DFT results

Compound & Space group & System & Functional & Remark & Result \\
\hline
orthorhombic BaZn₂O₃ (barium zinc oxide) & Immm, No. 71 & (001)-oriented surface, Zn-terminated, with O beneath, from the bulk band edges & r²SCAN & - & CBM depth below vacuum 2.71 eV \\
orthorhombic SrLuCuS₃ (strontium lutetium copper sulfide) & Cmcm, No. 63 & self-trapped electron & r²SCAN & no self-trapped carrier was found & trapping energy E_trap 0.00 eV \\